{"formula": "tetragonal Zr₄BiSb", "sg": "No. 107", "xc": "r2SCAN", "calculated bandgap energy [eV]": 0.00}